At the DD-PBE0 + transition-state theory with r2SCAN prefactors level, an O vacancy in amorphous In-Ga oxide (In:Ga = 2:1) (180-atom sample no. 1) (remark: a learned potential made the glass; not checked against measurements) shows a base-10 logarithm of the defect diffusivity in cm²/s at 100 °C in the +2 charge state of -17.5, a base-10 logarithm of the defect diffusivity in cm²/s at 200 °C in the +2 charge state of -14.0, a base-10 logarithm of the defect diffusivity in cm²/s at 300 °C in the +2 charge state of -11.7 and a base-10 logarithm of the defect diffusivity in cm²/s at 400 °C in the +2 charge state of -10.0. At the optB88-vdW//rev-vdW-DF2 level, MoOI3 adsorbed on Si-terminated hexagonal MoSi2(10-11) (remark: the same calculation in rev-vdW-DF2 missed its lab check; the surface itself rearranges) shows a binding energy to the surface (negative if bound) of -3.68 eV and a ΔE_form (ref. Mo(s), HI(g), H2O(g), H2(g)) of -4.75 eV.